## NH₂NH adsorbed on O-precovered Mo(110) with 10.7 O atoms per nm², A = 1.12 nm²
r²SCAN+rVV10//rev-vdW-DF2 results
remark: the same calculation in rev-vdW-DF2 missed its lab check on clean surfaces; the layer has a lower arrangement that the search missed
ΔE_form (ref. NH₃(g) and H₂(g)): -0.34 eV
adsorption energy penalty vs. the clean surface (positive = weaker binding): 0.01 eV

## CHNH adsorbed on Ru(10-11)
r²SCAN+rVV10//rev-vdW-DF2 results
remark: the same calculation in rev-vdW-DF2 missed its lab check
formation energy taking CH₄(g), NH₃(g) and H₂(g) as reference states: 0.22 eV